First-principles data

When a neutral oxygen-site vacancy (V_O) (site 2 of 3) in Ruddlesden-Popper Mn2Sr3O7 (48-atom host supercell) is calculated with DFT-HSE06 (remark: not the ground state), the theoretical largest energy gap near the Fermi level is 0.335 eV, the theoretical energy separation between the highest filled and lowest empty states is 0.000 eV, the total spin magnetic moment of the cell is 26 μB and the largest on-site spin moment is 3.467 μB.